Simulation summary

Calculations on the band of the symmetric Rh-Si stretch of SiH bonded to three Rh (one mode per cell) at the reacting site before the step SiH3* → SiH2* + H* (earlier: SiH4 dissociates at its bond to H) on pristine Rh(111) (A<sub>cell</sub> = 1.0 nm²) with DFT (PBEsol) (remark: two H had left the Si atom beforehand, which the equation doesn't show) yield a mean internuclear distance r of the bonds taking part in the stretch of 2.285 angstrom.

Calculations on Cd on Si's site in 4H-SiC [P63mc] (4H polytype, charge 0, spin 1, on the hexagonal site of Si, about Cs symmetry, nucleus: Si with 4 C at 1.84 to 1.89 Å, 1.84 Å from the atom with the most spin, mean of 2 alike) with r2SCAN on HSE06 geometries (remark: the isotropic part lacks core polarization) yield a Fermi-contact hyperfine coupling a for silicon-29 of 9.19 MHz and a silicon-29 dipolar hyperfine coupling constant (A∥ − A<sub>iso</sub>)/2 of -0.22 MHz.

With HSE06 hybrid DFT, we obtain for interstitial Co in alpha-Al2O3 [R-3c] (charge 0, spin 1/2, about C1 symmetry, nucleus: O with 4 Al at 1.84 to 1.94 Å, 2.53 Å from the atom with the most spin) (remark: this charge is never the stable one) a ¹⁷O isotropic hyperfine coupling constant of 45.8 MHz, a ¹⁷O anisotropic hfi parameter (A∥ − a)/2 of 3.33 MHz, a quadrupolar coupling constant χ of oxygen-17 of 2.89 MHz, a η<sub>Q</sub> of 0.68, a Voronoi atomic spin population ρ of -0.031 electrons and a PAW-sphere s spin population of the atom of -0.005 electrons.

Calculations on electron-impact ion-pair formation from gas-phase SeH(NiPr<sub>2</sub>) yielding SeH⁻ and rearranged NiPr<sub>2</sub>⁺ with CCSD(T)//ωB97X-D3(BJ) (remark: not checked against measurements) yield a thermodynamic threshold (T = 0 K) of 4.50 eV.

Calculations on the v<sub>O</sub>–W<sub>Hf</sub> pair in monoclinic HfO<sub>2</sub> [P2<sub>1</sub>/c] (at the O site with 3 Hf neighbors (average distance 2.08 Å), spin moment 3 μB in the -1 charge state and 2 μB in the -2 charge state) with r2SCAN meta-GGA (remark: the spin is unsure; this method missed its lab check) yield a (-2/-1) level relative to the valence band maximum of 4.01 eV and a (-2/-1) level's depth below the conduction band minimum of 0.58 eV.

With r2SCAN meta-GGA, we obtain for a free-standing 0.63 nm diameter [100] nanowire of Os2Al3 [I4/mmm] (7 atoms per repeat, as Al4Os3) (remark: magnetic here, unlike the bulk, perhaps spuriously; functionals differ widely on its moments; another spin state competes) a largest atomic moment, m<sub>max</sub> of 0.43 μB, a lowest site magnetic moment (largest moment taken as positive) of -0.10 μB and a Σμ_i over all atoms in the 7-atom cell of 0.61 μB.

With rev-vdW-DF2, we obtain for an ordered monolayer of the phosphonic acid C12H11O3P (R-PO(OH)2 → RPO3H* + ½ H2, R = biphenyl-4-yl) on clean aluminum (111) surface (molecules packed at 3.63 per nm², 1 to a cell) (remark: this kind of calculation missed its lab check) a film thickness from the topmost atom of the uncoated substrate to the topmost atom of the monolayer, ignoring hydrogen of 10.3 angstrom.

With rev-vdW-DF2, we obtain for the reaction CH3CH2OH* → CH3CHOH* + H* on Ru(0001) precovered with 1.9 (MeCp) per nm² (1.59 nm² cell) (remark: not checked against measurements) a ΔE<sub>r</sub> (each adsorbed species calculated separately) of -0.21 eV.

With HSE06 hybrid DFT, we obtain for the point defect Tc<sub>Zr</sub> in monoclinic ZrO<sub>2</sub> [P2<sub>1</sub>/c] (spin-polarized, total moment 1 μB at charge state -4 and 0 μB at charge state -5) (remark: one charge is never the lowest (negative U)) a ΔQ in the one-dimensional configuration coordinate diagram (-4/-5) of 2.01 amu^½ Å and a largest atom displacement on changing charge state, -4/-5 of 0.14 angstrom.

Calculations on a C atom (in C8H13Pt; bonded to 3 H and C) of the adsorbed product of the step Pt(MeCp)Me3 → Pt(MeCp)Me2* + Me* on bare Cu(111) surface (at a coverage of 1.14/nm²) with PBEsol ΔSCF on r2SCAN+rVV10 geometries (remark: not checked against measurements; the product may have lower forms; the hole is probably overscreened in this small cell; a charge-transfer final state, so the main line may lie higher) yield a core-level C 1s binding-energy shift (relative to C bonded to 3 H and C in gaseous Pt(MeCp)Me3, after adding the adsorbate-free surface's work function) of -0.38 eV.

Calculations on the point defect Ta<sub>Ti</sub> in rutile (TiO<sub>2</sub>) (charge 0, spin 1/2, about C2v symmetry, nucleus: O with 3 Ti at 1.86 to 2.03 Å, 2.03 Å from the atom with the most spin, mean of 2 alike, the higher in isotropic coupling's size of 2 such) with HSE06 hybrid DFT (remark: the defect's images may have set the spin's place) yield a ¹⁷O isotropic hyperfine coupling constant of 6.03 MHz, a ¹⁷O anisotropic hfi parameter (A∥ − a)/2 of -2.69 MHz, a Voronoi atomic spin population ρ of 0.014 electrons, a PAW-sphere s spin population of the atom of -0.001 electrons and a PAW-sphere p spin population of the atom of -0.008 electrons.

With DFT (PBEsol), we obtain for a lone Pt atom adsorbed on Au(111) with both in-plane lattice constants expanded by 1.5% (remark: not checked against measurements) an activation energy for adatom hopping along the easiest direction of 0.201 eV.

With r2SCAN meta-GGA, we obtain for an O atom (bonded to 3 In and 1 Ga at 1.89 to 2.33 Å) in amorphous In-Ga oxide (In:Ga = 1:5) (defect-free, quenched sample 5) (remark: such values missed their lab check; a learned potential made the glass) a NQCC C_Q for ¹⁷O of -3.62 MHz and an asymmetry parameter η of the electric field gradient tensor of 0.45.

With G0W0@ωB97X-D3(BJ)//ωB97X-D3(BJ), we obtain for gaseous TaF5(OMe2) (name: (dimethyl ether)pentafluorotantalum) (remark: not checked against measurements) a binding energy of occupied level 13 counted down from the HOMO, degenerate levels counted once of 18.1 eV, a binding energy of occupied level 14 counted down from the HOMO, degenerate levels counted once of 18.6 eV, a binding energy of occupied level 15 counted down from the HOMO, degenerate levels counted once of 23.0 eV, a binding energy of occupied level 16 counted down from the HOMO, degenerate levels counted once of 25.1 eV, a binding energy of occupied level 17 counted down from the HOMO, degenerate levels counted once of 34.0 eV and a binding energy of occupied level 18 counted down from the HOMO, degenerate levels counted once of 35.6 eV.

With RPBE//rev-vdW-DF2, we obtain for splitting of CHN(C)CHCHN* into CHCHN* + CHNC* on the mixed cobalt/silicon-terminated CoSi<sub>2</sub>(110) surface (remark: the surface itself rearranges; the barrier may be far too high, as the path may not begin at the reactant's lowest pose) an activation energy (E<sub>a</sub>) relative to the adsorbed reactant state of 0.47 eV.

Calculations on a Cl atom (bonded to Mo) of intact adsorbed MoOCl4 on distorted, bare (100) slab of cubic TaN (at a coverage of 0.65/nm²) with RPBE ΔSCF on r2SCAN+rVV10 geometries (remark: not checked against measurements; the thin slab distorts; the surface is metastable, as it has a lower form; partly dissociated, with a bond stretched by over 18%; the slab is probably too thin, so it may be 0.4 eV off; at best metastable, as a reacted form is lower) yield a Cl 2p3/2 binding energy shift relative to Cl bonded to Mo in gas-phase MoOCl<sub>4</sub> (work function of the adsorbate-free surface added) of -5.28 eV.

With HSE06-D3(BJ)//r2SCAN+rVV10 with a CCSD(T) cluster correction, we obtain for the etch step (*Ge)2(*SiH)Ge• + CH3F(g) → (*Ge)2(*SiH)GeF + CH3(g) (the dangling bond taking F from CH3F) on Si0.5Ge0.5(100)-(2×1), with one H on each dimer atom (1.22 nm² cell) (remark: this method missed its lab check on barriers; one random arrangement of the alloy; semilocal DFT tends to lower or remove radicals' barriers) a forward barrier from the adsorbed state of 1.46 eV, an E<sub>TS</sub> (relative to separated reactants) of 1.26 eV, a reverse activation energy relative to the adsorbed products of 1.38 eV and an effective activation energy E<sub>a</sub>,eff (largest rise from any state to any subsequent state, desorption included) of 1.46 eV.

With harmonic transition-state theory on r2SCAN+rVV10//rev-vdW-DF2, we obtain for CH<sub>3</sub>N(CH)CH<sub>2</sub>* → CH<sub>3</sub>N(CH)CH* + H* on Pt(111) (remark: the same calculation in rev-vdW-DF2 missed its lab check on barriers) a lg(k<sub>fwd</sub>/s⁻¹) at 200 °C of 7.0, a lg(k<sub>fwd</sub>/s⁻¹) at 300 °C of 8.1, a lg(k<sub>fwd</sub>/s⁻¹) at 400 °C of 8.8 and a base-10 logarithm of the per-site reverse rate constant in s⁻¹ at 300 °C and unit coverages of 6.1.

Calculations on one impact of a neutral 50 eV Ar atom on Br-passivated 2×1 Si(100) surface with each dimer atom capped by a single Br (incident at 30° from the normal, on a line that passes 1.79 Å from Br 2.1 Å above the top and 1.40 Å from Si at the top, slab at 0 K) with RPBE molecular dynamics (remark: not checked against measurements; one trajectory, not a mean) yield a reflected Ar kinetic energy of 1.98 eV and an E<sub>f</sub>/E<sub>i</sub> of the scattered Ar of 4.0 %.

With PBEsol ΔSCF on r2SCAN+rVV10 geometries, we obtain for a Cl atom (bonded to 3 Ni of the surface) of reacted MoO2Cl2 (split into ClMoO2 (on Ni) and Cl (on Ni)) on bare Ni(111) surface (at a coverage of 1.20/nm²) (remark: its lab check passed, but had no case like this; other products may be lower) a Cl 2p3/2 core-level binding energy (CLBE, Fermi-level reference, aligned to one measured peak) of 198.61 eV.

With r2SCAN+rVV10, we obtain for O2 adsorbed on bare GaP(110) (coverage 0.80 per nm², intact) (remark: this method missed its lab check; at best metastable, as a reacted form is lower in r2SCAN+rVV10) an E<sub>ads</sub> (negative for stable adsorption) of -0.80 eV.

Calculations on the Sc<sub>Hf</sub>–Ga<sub>Hf</sub> pair in HfZrO<sub>4</sub> [Pc] (polar orthorhombic phase, Hf and Zr in alternate (001) planes, charge -1, spin 1/2, about C1 symmetry, nucleus: Hf with 7 O at 2.03 to 2.31 Å, 4.7 Å from the atom with the most spin) with DD-PBE0 on HSE06 geometries (remark: this charge is never the stable one; the isotropic part lacks core polarization) yield a ¹⁷⁷Hf isotropic hyperfine parameter a<sub>iso</sub> of 3.97 MHz and a dipolar ¹⁷⁷Hf hyperfine coupling constant T (A∥ = a<sub>iso</sub> + 2T) of 0.91 MHz.

With HSE06 hybrid DFT, we obtain for interstitial O near the a-Al<sub>2</sub>O<sub>3</sub>/a-SiO<sub>2</sub> interface (in amorphous SiO<sub>2</sub>, 0.7 Å from interface 2, coordinated by 1 Al and 1 Si in charge state +1 and by 1 Al and 1 Si in charge state -2) (remark: one site in one model; the defect moves or rebonds away from this site; this method missed its lab check) a trap energy E<sub>T</sub> − E<sub>V</sub> for the +1/0 transition, with respect to the a-Al<sub>2</sub>O<sub>3</sub> valence band of 0.30 eV, a (+1/0) charge transition level below the CBM of amorphous Al<sub>2</sub>O<sub>3</sub> of 5.13 eV, a trap energy E<sub>T</sub> − E<sub>V</sub> for the +1/0 transition, with respect to the a-SiO<sub>2</sub> valence band of 0.79 eV and a (+1/0) charge transition level below the CBM of amorphous SiO<sub>2</sub> of 6.68 eV.

Calculations on gaseous SnH(vinyl) (name: hydrido(vinyl)tin) with binary-encounter-Bethe (BEB) theory on G0W0 levels//ωB97X-D3(BJ) (remark: this method missed its lab check) yield a peak electron-impact total ionization cross section (TICS) of 10.6 Å².

With PBEsol on rescaled r2SCAN geometries, we obtain for a free-standing 1.11 nm thick (001) film of NiSi [Pnma] (16 atomic layers, both faces Si-terminated and cut 0.59 Å above the next Ni layer, with 5.9 F atoms/nm² adsorbed in an ordered layer on the top face, 300 K, current along [100]) (remark: not checked against measurements) a ballistic conductance per unit width G/W of 6.78 G₀/nm, a ballistic conductance per unit cross-sectional area of 0.473 ×10¹⁵ S/m², a ballistic G/A as a fraction of the bulk value of 0.723, a (σ/τ)/(σ/τ)_bulk at equal constant τ of 0.449 and a ballistic conductance normalized to the clean-film value in the same crystallographic direction of 1.09.

With r2SCAN+rVV10, we obtain for the reaction Si-H + H2S → Si-SH + H2 of one molecule with one Si-H bond in hydrogenated amorphous silicon (a-Si:H) containing 10% hydrogen (H<sub>12</sub>Si<sub>108</sub> supercell) (one bond, 1.5 Å, low-TS site, attacked Si: 1 H, 3 Si, leaving H: 1 Si) (remark: a learned potential made the glass; the highest of 3 saddles; a higher saddle may lie on the way; the gap nearly closes, so one determinant may be unreliable) a computed E<sub>g</sub> (Γ point, TS) of 0.49 eV.

Calculations on the band of the twist of CH2 bonded to two C (the higher in wavenumber of 2 such; one mode per cell) at the reacting site after the step O-H* + SiMe3(NC4H8) → O-SiMe2(NC4H8)* + CH4 on alpha-cristobalite SiO<sub>2</sub> (101) surface carrying 4.9 × 10¹⁴ single silanols/cm² (A<sub>cell</sub> = 1.6 nm²) with rev-vdW-DF2 (remark: such values missed their lab check in r2SCAN+rVV10; the product may have lower forms) yield a harmonic frequency ω of 1223 1/cm.

Calculations on an O atom (neighbours Ga at 1.81 Å (which has 4 O), Zn at 2.01 Å (4 O), Zn at 2.06 Å (5 O), In at 2.24 Å (7 O)) in amorphous mixed oxide of indium, gallium and zinc in the atomic proportions 1:2:1 (no defects, quench #5) with r2SCAN ΔSCF (remark: not checked against measurements; a learned potential made the glass) yield an oxygen 1s core-level binding energy minus its mean value in the film without defects of -0.51 eV.

Calculations on the aqueous cleavage of the Si-N bond of Si(NH2)3-NH2 (a cluster model of silicon nitride) by F⁻ (4 further explicit waters, etchant at 1 mol/L, associative path) with LC-ωPBE-D3(BJ)/SMD//B3LYP-D4 (remark: this method missed its lab check) yield a relative Gibbs energy of TS3 (Si-N scission, 25 °C, separated reactants = 0) of 53.9 kJ mol⁻¹ and a Gibbs free energy change from the separated reactants to the product complex at 25 °C of -13.5 kJ mol⁻¹.

With ωB97M-V/SMD//B3LYP-D4, we obtain for the second intermediate in the aqueous cleavage of the Si-Si bond of SiH2F-SiH3 (a cluster model of silicon) by HF2⁻ with NH4⁺ (3 further explicit waters, etchant at 1 mol/L, its parts already together, associative path; at this point: with the bond broken and a new group on the center) an intrinsic atomic orbital (IAO) charge on the Si center of 1.48 e and a partial charge on the leaving silicon from intrinsic atomic orbital analysis of -0.29 e.

Calculations on an O atom (of a hydroxyl; neighbours Zn at 2.04 Å (which has 4 O), Zn at 2.05 Å (4 O), In at 2.21 Å (6 O); H at 1.005 Å; 1.01 Å from the defect) at interstitial H (charge +1; as a hydroxyl; nearest metals Zn at 2.3 Å, Zn at 2.4 Å, In at 2.7 Å, Zn at 2.9 Å and Zn at 3.2 Å) in amorphous In-Zn oxide (In:Zn = 1:3) with r2SCAN with half a core hole (remark: such values missed their lab check; a learned potential made the glass; includes a lasting rearrangement of the glass) yield an O K-edge XANES onset shift (same atom, with defect minus without) of 1.77 eV and an O K-edge NEXAFS centroid shift referenced to the same atom without the defect of 1.75 eV.

Calculations on a free-standing 1.28 nm diameter [001] nanowire of TiSi2 [Fddd] (with a the shortest axis and c the longest, 78 atoms per repeat, as Ti26Si52) with PBEsol on rescaled r2SCAN geometries (remark: partly reconstructed from the ideal cut; functionals differ widely on its moments) yield a DOS at E<sub>F</sub> of 0.389 states/(eV atom).